{"formula": "Ga2InP3", "sg": "I-4m2", "case": "lead dopant on an indium site, substitution level 1/5", "xc": "r²SCAN", "net spin magnetisation per cell [Bohr magnetons]": 1, "max. atomic spin moment m_s [Bohr magnetons]": 0.101}
{"formula": "ordered Ga0.8Al0.2As", "sg": "Cm", "case": "neutral arsenic vacancy (site 2 of 5), 30-atom supercell", "xc": "LDA", "remark": "doubtful", "net spin magnetisation per cell [Bohr magnetons]": 0.250, "max. atomic spin moment m_s [Bohr magnetons]": 0.044}
{"formula": "Li2Mg2O5Sr2", "sg": "P-3m1", "case": "neutral strontium vacancy, 33-atom supercell", "xc": "r²SCAN", "net spin magnetisation per cell [Bohr magnetons]": 2, "max. atomic spin moment m_s [Bohr magnetons]": 0.229}
{"formula": "ordered Sn0.5Ge0.5O2", "sg": "Cmmm", "case": "neutral germanium vacancy, 24-atom supercell", "xc": "PBEsol", "net spin magnetisation per cell [Bohr magnetons]": 3.998, "max. atomic spin moment m_s [Bohr magnetons]": 0.485}
{"formula": "CuIInP", "sg": "I212121", "case": "nickel dopant on a copper site, substitution level 1/8", "xc": "LDA", "remark": "doubtful", "net spin magnetisation per cell [Bohr magnetons]": 0.260, "max. atomic spin moment m_s [Bohr magnetons]": 0.126}
{"formula": "Al2BiLuO6", "sg": "R3", "case": "tin dopant on a bismuth site, substitution level 1/4", "xc": "LDA", "net spin magnetisation per cell [Bohr magnetons]": 0.997, "max. atomic spin moment m_s [Bohr magnetons]": 0.262}
{"formula": "Cd3MgO6Zn2", "sg": "P3m1", "case": "copper dopant on a zinc site (site 2 of 2), Cu doping level: 16.7%", "xc": "r²SCAN", "net spin magnetisation per cell [Bohr magnetons]": 1.077, "max. atomic spin moment m_s [Bohr magnetons]": 0.695}
{"formula": "Ge2SiN4", "sg": "R3m", "case": "Al substituting for Ge (4-fold site), 1 in 8", "xc": "LDA", "remark": "doubtful: the moment doesn't fit the electron count, so bands are partly filled on this k-mesh", "net spin magnetisation per cell [Bohr magnetons]": 0.809, "max. atomic spin moment m_s [Bohr magnetons]": 0.081}
{"formula": "L12 Co3Nb", "sg": "Pm-3m", "case": "neutral cobalt on the niobium site, 32-atom supercell", "xc": "PW91", "net spin magnetisation per cell [Bohr magnetons]": 5.552, "max. atomic spin moment m_s [Bohr magnetons]": 1.772}
{"formula": "Cd4Mg2Se3Te3", "sg": "P3m1", "case": "antimony dopant on a cadmium site (site 2 of 4), substitution level 1/12", "xc": "r²SCAN", "net spin magnetisation per cell [Bohr magnetons]": 0.985, "max. atomic spin moment m_s [Bohr magnetons]": 0.286}
{"formula": "AlInN4Sc2", "sg": "P-4m2", "case": "neutral aluminum vacancy, 32-atom supercell", "xc": "PBEsol", "remark": "doubtful: the moment doesn't fit the electron count, so bands are partly filled on this k-mesh", "net spin magnetisation per cell [Bohr magnetons]": 0.873, "max. atomic spin moment m_s [Bohr magnetons]": 0.130}
{"formula": "Li2MgMn3O8", "sg": "R-3m", "case": "neutral manganese on the lithium site, 28-atom supercell", "xc": "PBE", "net spin magnetisation per cell [Bohr magnetons]": 22, "max. atomic spin moment m_s [Bohr magnetons]": 3.670}
{"formula": "CrFeO3", "sg": "R-3", "case": "cobalt dopant on an iron site, substitution level 1/8", "xc": "r²SCAN", "net spin magnetisation per cell [Bohr magnetons]": 15, "max. atomic spin moment m_s [Bohr magnetons]": 3.766}
{"formula": "Li4Mg2SiSn", "sg": "Cmm2", "case": "neutral silicon vacancy, 32-atom supercell", "xc": "PBE+D3(BJ)", "remark": "doubtful: the moment doesn't fit the electron count, so bands are partly filled on this k-mesh", "net spin magnetisation per cell [Bohr magnetons]": 0.653, "max. atomic spin moment m_s [Bohr magnetons]": 0.089}
{"formula": "CCsNS", "sg": "Pnma", "case": "antimony dopant on a sulfur site, Sb doping level: 12.5%", "xc": "PBE", "net spin magnetisation per cell [Bohr magnetons]": 1, "max. atomic spin moment m_s [Bohr magnetons]": 0.107}
{"formula": "C2SiZr", "sg": "R3m", "case": "nitrogen dopant on a carbon site (next to 1 Si), +3.6% biaxial strain in the (0001) plane (indexed on the ordered cell), 1 in 14", "xc": "PBEsol", "remark": "doubtful: the moment doesn't fit the electron count, so bands are partly filled on this k-mesh", "net spin magnetisation per cell [Bohr magnetons]": 0.555, "max. atomic spin moment m_s [Bohr magnetons]": 0.031}